Calculated properties

compound; symmetry; system; theory; result
Au₅Cu₄Ga₂; C2/m; -; r2SCAN meta-GGA; density of states within about 0.4 eV of the Fermi level 0.274 states/eV per atom
Rh₂Pt; I4/mmm; neutral Pt_Rh center, supercell size: 27 atoms; HSEsol; density of states within about 0.4 eV of the Fermi level 1.064 states/eV per atom
BaSrAu₃; Amm2; -; SG4; density of states within about 0.4 eV of the Fermi level 0.443 states/eV per atom
rock-salt TiN; Fm-3m; Rh substituting for Ti, 1 in 16; r2SCAN meta-GGA; density of states within about 0.4 eV of the Fermi level 0.461 states/eV per atom
perovskite Ti₃AlC; -; Zr_Ti center, 1 in every 24 substituted; DFT (PBEsol); density of states within about 0.4 eV of the Fermi level 0.658 states/eV per atom
Ni₃PtTiSi₃; Cmm2; -; HSE03; density of states within about 0.4 eV of the Fermi level 0.338 states/eV per atom
PdPt2Pb7; Fmm2; -; DFT (PBEsol); density of states within about 0.4 eV of the Fermi level 0.488 states/eV per atom
Co₂PtNi₉; P3̄m1; -; r2SCAN meta-GGA; "density of states within about 0.4 eV of the Fermi level 1.014 states/eV per atom; spin polarisation near the Fermi level -70.61 %; shear modulus (Hill average) 101.6 GPa; Young's modulus (Hill average) 263.3 GPa; largest spin moment on one atom 1.993 μB; energy of mixing from PtNi3 and CoNi3 in the Pm-3m structure 6.933 meV/atom"
NbW₃S₆Se₂; P3m1; P_Se center (site 2 of 2), 1 in every 8 substituted; GFN1-xTB (tight binding); density of states within about 0.4 eV of the Fermi level 0.382 states/eV per atom
Hf4CuZn; P4/mmm; Fe substituting for Cu, 1 in 4; BEEF-vdW; "density of states within about 0.4 eV of the Fermi level 0.698 states/eV per atom; spin polarisation near the Fermi level -1.94 %; net spin moment of the cell 0.495 μB; largest spin moment on one atom 1.088 μB"
Ti₃Mo₂Al₂C₃; R3m; neutral Vac_Al center (next to 6 Al and 6 Ti), supercell size: 40 atoms; r²SCAN+D3(BJ); density of states within about 0.4 eV of the Fermi level 0.514 states/eV per atom
Zr6FeAl2; P-62m; -; TASK; density of states within about 0.4 eV of the Fermi level 0.877 states/eV per atom
Bi₃TeSe₃; P2₁/m; Sb_Bi center (next to 4 Se and 2 Te), 1 in every 12 substituted; DFT-LDA; density of states within about 0.4 eV of the Fermi level 0.308 states/eV per atom
FePd₉Sn₂; P4/mmm; -; r2SCAN meta-GGA; "density of states within about 0.4 eV of the Fermi level 0.529 states/eV per atom; spin polarisation near the Fermi level -16.57 %; largest spin moment on one atom 3.553 μB"
RuRhZnSn; F4̄3m; neutral Vac_Sn center, supercell size: 32 atoms; DFT (PBEsol); density of states within about 0.4 eV of the Fermi level 0.711 states/eV per atom
Ba₂Ti₆O₁₃; C2/m; -; SOGGA11; density of states within about 0.4 eV of the Fermi level 0.328 states/eV per atom